r2SCAN gives a Cu3Au-type Ni3In(111) slab (remark: on (111), next to Ni) a r2SCAN E_act for N2_ads dissociation of 2.69 eV, a DFT-r2SCAN reaction barrier for N2 dissociation starting from the free molecule and clean surface of 2.34 eV, a r2SCAN dissociative adsorption energy of N2 (adjacent fragments) of 0.61 eV and a N2 dissociation TS energy (r2SCAN) of 2.344 eV.

r2SCAN predicts that a 211 MAX phase Nb2AlC(10-10) slab (remark: on (10−10), next to Al and Nb) has a r2SCAN E_act for N2_ads dissociation of 0.71 eV, a DFT-r2SCAN reaction barrier for N2 dissociation starting from the free molecule and clean surface of 0.04 eV, a r2SCAN dissociative adsorption energy of N2 (adjacent fragments) of -3.26 eV and a N2 dissociation TS energy (r2SCAN) of 0.038 eV.

r2SCAN gives the (101) surface of τ-MnAl [P4/mmm] (remark: on (101), next to Al and Mn) a r2SCAN E_act for N2_ads dissociation of 1.50 eV, a DFT-r2SCAN reaction barrier for N2 dissociation starting from the free molecule and clean surface of 1.31 eV, a r2SCAN dissociative adsorption energy of N2 (adjacent fragments) of -1.02 eV and a N2 dissociation TS energy (r2SCAN) of 1.308 eV.

r2SCAN predicts that the (112) surface of W2CoB2 [Immm] (remark: on (112), next to B, Co and W) has a r2SCAN E_act for N2_ads dissociation of 1.00 eV, a DFT-r2SCAN reaction barrier for N2 dissociation starting from the free molecule and clean surface of 0.19 eV, a r2SCAN dissociative adsorption energy of N2 (adjacent fragments) of -2.36 eV and a N2 dissociation TS energy (r2SCAN) of 0.195 eV.

r2SCAN predicts that a MnAl3(112) slab [I4/mmm, tetragonal] (remark: on (112), next to Al and Mn) has a r2SCAN E_act for N2_ads dissociation of 1.61 eV, a DFT-r2SCAN reaction barrier for N2 dissociation starting from the free molecule and clean surface of 1.44 eV, a r2SCAN dissociative adsorption energy of N2 (adjacent fragments) of -1.47 eV and a N2 dissociation TS energy (r2SCAN) of 1.440 eV.

r2SCAN gives a SrInAs(001) slab [Pnma, orthorhombic] (remark: on (001), next to As, In and Sr) a r2SCAN E_act for N2_ads dissociation of 3.55 eV, a DFT-r2SCAN reaction barrier for N2 dissociation starting from the free molecule and clean surface of 3.31 eV, a r2SCAN dissociative adsorption energy of N2 (adjacent fragments) of 1.74 eV and a N2 dissociation TS energy (r2SCAN) of 3.314 eV.

r2SCAN gives a Zr2PdGa3(001) slab [Cm, monoclinic] (remark: on the second side of (001), next to Ga, Pd and Zr) a r2SCAN E_act for N2_ads dissociation of 1.13 eV, a DFT-r2SCAN reaction barrier for N2 dissociation starting from the free molecule and clean surface of 0.36 eV, a r2SCAN dissociative adsorption energy of N2 (adjacent fragments) of -0.96 eV and a N2 dissociation TS energy (r2SCAN) of 0.359 eV.

r2SCAN predicts that a Hf4MnZn3(001) slab [P4/mmm, tetragonal] (remark: on the Hf side of (001), next to Hf and Mn) has a r2SCAN E_act for N2_ads dissociation of 0.25 eV and a r2SCAN dissociative adsorption energy of N2 (adjacent fragments) of -7.29 eV.

r2SCAN gives a Sr4AuZn3(001) slab [Pmm2, orthorhombic] (remark: on the first side of (001), next to Sr and Zn) a r2SCAN E_act for N2_ads dissociation of 1.00 eV, a DFT-r2SCAN reaction barrier for N2 dissociation starting from the free molecule and clean surface of 0.60 eV, a r2SCAN dissociative adsorption energy of N2 (adjacent fragments) of -1.46 eV and a N2 dissociation TS energy (r2SCAN) of 0.598 eV.

r2SCAN gives a TiSi2-type titanium digermanide(131) slab (remark: on (131), next to Ge and Ti) a r2SCAN E_act for N2_ads dissociation of 1.94 eV, a DFT-r2SCAN reaction barrier for N2 dissociation starting from the free molecule and clean surface of 1.21 eV, a r2SCAN dissociative adsorption energy of N2 (adjacent fragments) of -0.45 eV and a N2 dissociation TS energy (r2SCAN) of 1.212 eV.

r2SCAN gives an Os5ZnSi4(001) slab [P4/mmm, tetragonal] (remark: on the Os side of (001), next to Os) a r2SCAN E_act for N2_ads dissociation of 1.08 eV, a r2SCAN dissociative adsorption energy of N2 (adjacent fragments) of -0.97 eV and a N2 dissociation TS energy (r2SCAN) of -0.155 eV.

r2SCAN predicts that a La3MgO(100) slab [Pm-3m, cubic] (remark: on the La2O side of (100), next to La and Mg) has a r2SCAN E_act for N2_ads dissociation of 0.94 eV, a r2SCAN dissociative adsorption energy of N2 (adjacent fragments) of -5.01 eV and a N2 dissociation TS energy (r2SCAN) of -2.346 eV.